DFT-PBEsol gives the band of the O-H stretch of hydrogen-bonded OH bonded to Si (one mode per cell) at the reacting site after the step B-O-H* + HfCl4 → B-O-HfCl3* + HCl (earlier: BCl3 binds at O-H and loses Cl as HCl, then H2O replaces the grafted group's Cl with OH, releasing HCl (twice)) on α-cristobalite SiO2(101) with a single-silanol density of 4.9 nm⁻² (1.6 nm² cell) (remark: such values missed their lab check in r2SCAN+rVV10; the product may have lower forms) a harmonic frequency ω of 3097 cm⁻¹. rev-vdW-DF2 gives the band of the bend of OH bonded to two Hf (the 2nd highest in wavenumber of 3 such; one mode per cell) at the reacting site after the step O-H* + HfCl4 → O-HfCl3* + HCl on hydroxylated (-111) face of monoclinic-phase HfO2 with singly coordinated OH at 2.3 nm⁻² and bridging OH at 2.3 nm⁻² (1.3 nm² cell) (remark: such values missed their lab check in r2SCAN+rVV10; the product may have lower forms) a harmonic frequency ω of 936 cm⁻¹. r2SCAN+rVV10 predicts that the band of the Si-H stretch of SiH3 bonded to O (the 2nd highest in wavenumber of 3 such; one mode per cell) at the reacting site before the step O-SiH3* + H2O → O-SiH2(OH)* + H2 (earlier: SiH3(NiPr2) binds at O-H and loses NiPr2 as HNiPr2) on amorphous InGaZnO4 with 6.9 OH per nm² (1.2 nm² cell) (remark: such values missed their lab check in r2SCAN+rVV10; one small patch, and a learned potential made the glass) has a harmonic frequency ω of 2166 cm⁻¹, a band position with Morse anharmonic correction of 2089 cm⁻¹ and a vibrational wavenumber in the harmonic approximation with hydrogen exchanged for deuterium of 1555 cm⁻¹. r2SCAN+rVV10 predicts that the band of the antisymmetric Hf-Cl stretch of Cl bonded to Hf (mixed with the motion of the slab's own bonds; one mode per cell) at the reacting site after the step HfCl3* → HfCl2* + Cl* (earlier: HfCl4 dissociates at its bond to Cl) on adsorbate-free Si(100) with tilted dimers in a p(2×2) arrangement (1.2 nm² cell) (remark: the product may have lower forms; less sure, as it couples to atoms that were held) has a harmonic frequency ω of 396 cm⁻¹. DFT-PBEsol predicts that the band of the Mo-O stretch of O bonded to C and three Mo (the higher in wavenumber of 2 such; one mode per cell) at the reacting site before the step OMe* → H2C=O* + H* (earlier: OMe is adsorbed alone) on bare Mo(110) (1.1 nm² cell) (remark: such values missed their lab check in r2SCAN+rVV10) has a harmonic frequency ω of 388 cm⁻¹. DFT-PBEsol gives the band of the bend of OH bonded to two Al (the 3rd highest in wavenumber of 3 such; 2 modes per cell) at the reacting site after the step O-H* + SiPh(OMe)3 → O-SiPh(OMe)2* + MeOH on hydroxylated α-Al2O3(0001) surface with 15.3 bridging OH groups per nm² (1.4 nm² cell) (remark: such values missed their lab check in r2SCAN+rVV10; the product may have lower forms) a harmonic vibrational frequency (intensity-weighted average) of 843 cm⁻¹. r2SCAN+rVV10 gives the band of the antisymmetric deformation of CH3 bonded to two Si (mixed with the antisymmetric deformation of CH3 bonded to N; the higher in wavenumber of 2 such; one mode per cell) at the reacting site after the step SiMe3(NMe2) → SiMe3* + NMe2* on pristine (0001) face of beta-Si3N4 (1.5 nm² cell) (remark: such values missed their lab check in r2SCAN+rVV10; the product may have lower forms) a harmonic frequency ω of 1461 cm⁻¹ and a vibrational wavenumber in the harmonic approximation with hydrogen exchanged for deuterium of 1062 cm⁻¹.